Within HSE06 on r2SCAN geometries, GaSb [F-43m] (in shear on (110) along [001], other stresses relaxed) (remark: the same calculation in r2SCAN missed its lab check; a rough estimate, from a coarse k-mesh) is found to have a theoretical shear strength estimated at the r2SCAN peak-stress strain of 10.4 GPa.
Within r2SCAN meta-GGA, tetragonal MgF<sub>2</sub> (magnesium fluoride) [P4<sub>2</sub>/mnm, #136] (rutile-type, (010)[001] shear, all other stress components relaxed) (remark: this method missed its lab check) is found to have an ideal shear strength (ISS) taken as the first peak in true stress of 14.1 GPa and a ratio of ideal shear strength to shear modulus of 0.241.
Within r2SCAN meta-GGA, hexagonal ZnS (zinc sulfide) [P6<sub>3</sub>mc, #186] (WZ, (0001)[1-100] shear loading, other σ<sub>ij</sub> = 0) (remark: this method missed its lab check) is found to have an ideal shear strength (ISS) taken as the first peak in true stress of 5.91 GPa and a ratio of ideal shear strength to shear modulus of 0.200.
Within DFT (PBEsol), cubic Al<sub>3</sub>Sc (scandium trialuminide) [Pm-3m, #221] (L1_2, 2 GPa constant triaxial tension, shear in the [11-2] direction on the (111) plane, other stress components relaxed, stress and strain referenced to the state under hydrostatic tension) (remark: not checked against measurements) is found to have an ideal shear strength (ISS) taken as the first peak in true stress of 6.20 GPa and a γ<sub>eng</sub> at τ<sub>peak</sub> of 21 %.
cubic Rh (rhodium) [Fm-3m, #225] (fully relaxed (001)[110] shear deformation) was studied in r2SCAN meta-GGA (remark: this method missed its lab check; in r2SCAN an instability sets in before the peak), where its ideal shear strength (ISS) taken as the first peak in true stress equals 23.5 GPa and its ratio of ideal shear strength to shear modulus equals 0.118.
cubic In<sub>2</sub>O<sub>3</sub> (indium oxide) [Ia-3, #206] (cubic bixbyite under relaxed (011)[100] shear) was studied in HSE06 on r2SCAN geometries (remark: the same calculation in r2SCAN missed its lab check; earlier instabilities weren't tested), where its theoretical shear strength estimated at the r2SCAN peak-stress strain equals 12.2 GPa.
Within r2SCAN meta-GGA, hexagonal CdS (cadmium sulfide) [P6<sub>3</sub>mc, #186] (WZ, (10-10)[-12-10] shear loading, other σ<sub>ij</sub> = 0) (remark: this method missed its lab check) is found to have an ideal shear strength (ISS) taken as the first peak in true stress of 2.64 GPa and a ratio of ideal shear strength to shear modulus of 0.161.
Within DFT (PBEsol), tetragonal RuO<sub>2</sub> (ruthenium dioxide) [P4<sub>2</sub>/mnm, #136] (rutile-type, (001)[010] shear, all other stress components relaxed) (remark: the same calculation in r2SCAN missed its lab check) is found to have an ideal shear strength (ISS) taken as the first peak in true stress of 32.7 GPa.